Simulation summary

SevenNet-0 (machine-learned potential) run on Hf3CoNi2Al3 in No. 189 finished: Voigt–Reuss–Hill shear modulus = 14.45 GPa, isotropic Young's modulus in the Voigt–Reuss–Hill (VRH) scheme = 41.78 GPa, elastic tensor component C11 = 156.8 GPa, elastic tensor component C12 = 128.7 GPa, elastic tensor component C13 = 127.4 GPa, elastic tensor component C33 = 124.4 GPa
PET-OMat-S (machine-learned potential) run on Ge3SSeTe in No. 8 finished: Voigt–Reuss–Hill shear modulus = 18.80 GPa, isotropic Young's modulus in the Voigt–Reuss–Hill (VRH) scheme = 47.20 GPa, VRH Poisson's ratio = 0.256, aggregate compressional wave velocity V_P = 3.344 km/s, polycrystalline shear wave velocity = 1.916 km/s, Debye temperature derived from elastic moduli = 217.7 K
PBEsol run on Ca2LaInSe4 in P2/m finished: Voigt–Reuss–Hill shear modulus = 23.33 GPa, isotropic Young's modulus in the Voigt–Reuss–Hill (VRH) scheme = 59.94 GPa, VRH Poisson's ratio = 0.285, aggregate compressional wave velocity V_P = 3.969 km/s, polycrystalline shear wave velocity = 2.177 km/s, Debye temperature derived from elastic moduli = 239.7 K
PET-OMAD-S+D3(BJ) (machine-learned potential) run on Ga2AlB2P5 in No. 8 finished: Voigt–Reuss–Hill shear modulus = 66.46 GPa, isotropic Young's modulus in the Voigt–Reuss–Hill (VRH) scheme = 165.8 GPa, VRH Poisson's ratio = 0.247, empirically predicted hardness H_V = 10.04 GPa, aggregate compressional wave velocity V_P = 7.421 km/s, polycrystalline shear wave velocity = 4.300 km/s
MACE-MPA-0 (machine-learned potential) run on Be3CuS4 in No. 215 finished: Voigt–Reuss–Hill shear modulus = 31.17 GPa, isotropic Young's modulus in the Voigt–Reuss–Hill (VRH) scheme = 82.25 GPa, max. Γ phonon freq. (computed cell) = 460.8 cm^-1, enthalpy of mixing ΔH_mix from the F-43m end members BeS and CuS = 69.60 meV/atom, VRH Poisson's ratio = 0.319, aggregate compressional wave velocity V_P = 6.337 km/s
PET-OMAD-S (machine-learned potential) run on Hf7TiSn4 in C2/m finished: Voigt–Reuss–Hill shear modulus = 50.19 GPa, isotropic Young's modulus in the Voigt–Reuss–Hill (VRH) scheme = 131.6 GPa, max. Γ phonon freq. (computed cell) = 203.0 cm^-1, enthalpy of mixing ΔH_mix from the P63/mmc end members Ti2Sn and Hf2Sn = 19.61 meV/atom, VRH Poisson's ratio = 0.311, aggregate compressional wave velocity V_P = 3.918 km/s
PET-OMAD-S (machine-learned potential) run on ordered K0.5Na0.5Sr0.5Ca0.5Br3 in No. 146 finished: Voigt–Reuss–Hill shear modulus = 6.63 GPa, isotropic Young's modulus in the Voigt–Reuss–Hill (VRH) scheme = 17.92 GPa, elastic tensor component C11 = 29.35 GPa, elastic tensor component C12 = 16.91 GPa, elastic tensor component C13 = 16.45 GPa, elastic tensor component C33 = 23.39 GPa
MACE-MPA-0 (machine-learned potential) run on BaAlGa3O7 in No. 173 finished: Voigt–Reuss–Hill shear modulus = 66.56 GPa, isotropic Young's modulus in the Voigt–Reuss–Hill (VRH) scheme = 170.8 GPa, max. Γ phonon freq. (computed cell) = 728.6 cm^-1, enthalpy of mixing ΔH_mix from the P63/m end members BaGa4O7 and BaAl4O7 = -5.575 meV/atom, VRH Poisson's ratio = 0.283, aggregate compressional wave velocity V_P = 6.505 km/s
PBEsol run on Ba2AgSbO6 in No. 87 finished: Voigt–Reuss–Hill shear modulus = 38.57 GPa, isotropic Young's modulus in the Voigt–Reuss–Hill (VRH) scheme = 103.7 GPa, elastic tensor component C11 = 206.6 GPa, elastic tensor component C12 = 88.48 GPa, elastic tensor component C13 = 81.98 GPa, elastic tensor component C33 = 120.8 GPa
PET-OMAD-S+D3(BJ) (machine-learned potential) run on BaSrMgH6 in No. 156 finished: Voigt–Reuss–Hill shear modulus = 37.55 GPa, isotropic Young's modulus in the Voigt–Reuss–Hill (VRH) scheme = 88.47 GPa, max. Γ phonon freq. (computed cell) = 1297 cm^-1, enthalpy of mixing ΔH_mix from the P-3m1 end members Ba2MgH6 and Sr2MgH6 = 11.04 meV/atom, VRH Poisson's ratio = 0.178, aggregate compressional wave velocity V_P = 4.960 km/s
EAM (force field) run on WPd2Ag in No. 123 finished: Voigt–Reuss–Hill shear modulus = 32.98 GPa, isotropic Young's modulus in the Voigt–Reuss–Hill (VRH) scheme = 91.09 GPa, elastic tensor component C11 = 204.4 GPa, elastic tensor component C12 = 74.34 GPa, elastic tensor component C13 = 109.3 GPa, elastic tensor component C33 = 153.2 GPa
SevenNet-0 (machine-learned potential) run on Sc2FeSiGe in C2/m finished: Voigt–Reuss–Hill shear modulus = 35.35 GPa, isotropic Young's modulus in the Voigt–Reuss–Hill (VRH) scheme = 95.40 GPa, VRH Poisson's ratio = 0.349, aggregate compressional wave velocity V_P = 5.582 km/s, polycrystalline shear wave velocity = 2.687 km/s, Debye temperature derived from elastic moduli = 351.7 K
PET-OMat-S+D3(BJ) (machine-learned potential) run on Sb2SSe2 in No. 166 finished: Voigt–Reuss–Hill shear modulus = 18.54 GPa, isotropic Young's modulus in the Voigt–Reuss–Hill (VRH) scheme = 47.72 GPa, elastic tensor component C11 = 78.11 GPa, elastic tensor component C12 = 27.29 GPa, elastic tensor component C13 = 26.12 GPa, elastic tensor component C33 = 39.87 GPa
SevenNet-l3i5 (machine-learned potential) run on Ti6AlGaC in No. 216 finished: Voigt–Reuss–Hill shear modulus = 29.57 GPa, isotropic Young's modulus in the Voigt–Reuss–Hill (VRH) scheme = 81.92 GPa, max. Γ phonon freq. (computed cell) = 534.0 cm^-1, enthalpy of mixing ΔH_mix from the Fm-3m end members Ti6Ga2C and Ti6Al2C = 1.130 meV/atom, VRH Poisson's ratio = 0.385, aggregate compressional wave velocity V_P = 5.810 km/s
PET-OMat-S (machine-learned potential) run on CrWMn2Rh12 in No. 139 finished: Voigt–Reuss–Hill shear modulus = 133.2 GPa, isotropic Young's modulus in the Voigt–Reuss–Hill (VRH) scheme = 333.9 GPa, max. Γ phonon freq. (computed cell) = 240.0 cm^-1, enthalpy of mixing ΔH_mix from the P4/mmm end members CrMnRh6 and WMnRh6 = -3.061 meV/atom, VRH Poisson's ratio = 0.253, aggregate compressional wave velocity V_P = 5.840 km/s
WC run on NaTl3Br4 in No. 65 finished: Voigt–Reuss–Hill shear modulus = 7.88 GPa, isotropic Young's modulus in the Voigt–Reuss–Hill (VRH) scheme = 21.00 GPa, VRH Poisson's ratio = 0.332